Simulation summary

Q: What does OFR2 give for V3Si4Ge2 (C2, #5) (remark: doubtful: it includes the strain energy of another functional's geometry)?
A: The ΔE_mix vs. P6222 VSi2 and P6222 VGe2 is 27.17 meV per atom.

Q: What does OFR2 give for V3SiGe5 (C2, #5) (remark: doubtful: it includes the strain energy of another functional's geometry)?
A: The ΔE_mix vs. P6222 VSi2 and P6222 VGe2 is 15.91 meV per atom.